Simulation summary

Compound & Symmetry & Case & Method & Remark & Substitutional energy [eV] \\
\hline
CSiO4 & P21 & Al substituting for C, 1 in 4 & SCAN & doubtful: it includes the strain energy of another functional's geometry & -4.80 \\